Simulation summary

With rVV10, we obtain for C5H16N2O10P2 (space group P-1, #2) (pressure: 1 GPa) a calculated lowest direct band-gap energy E_dir of 4.298 eV.
With CAM-B3LYP+SOC, we obtain for C4Br2F6Te (space group C2/c, #15) (pressure: 1.5 GPa) a calculated lowest direct band-gap energy E_dir of 6.233 eV.
With HSE06, we obtain for scheelite-type SrZnF4 a calculated lowest direct band-gap energy E_dir of 7.564 eV and a median optical excitation energy of 16.26 eV.
Calculations on NaLiRaSnTe4 (space group I-4) with HSE06 yield a calculated lowest direct band-gap energy E_dir of 1.710 eV and a median optical excitation energy of 5.225 eV.
As measured, SnO2 (P42/mnm) has a band gap of 3.6 eV (n-type). With B3PW91, we obtain for rutile SnO2 (space group P42/mnm) a calculated lowest direct band-gap energy E_dir of 2.714 eV.
Calculations on SrO2 (space group Pnma) (-0.8% biaxial strain in the (001) plane) with PBEsol yield a calculated lowest direct band-gap energy E_dir of 2.943 eV.
Calculations on Li2CdSTe (space group P3m1, #156) (+3% biaxial strain parallel to (0001)) with HSE06 yield a calculated lowest direct band-gap energy E_dir of 2.449 eV, a hole eff. mass (directional harmonic avg.) of 0.411 mₑ, a strain energy per atom of 8.095 meV per atom and a half-trace of the in-plane stress tensor (compression negative) of 1.941 GPa.
With sX-LDA, we obtain for Sc3SbIn2F14 (space group Imm2) (at 20 GPa) a calculated lowest direct band-gap energy E_dir of 3.844 eV.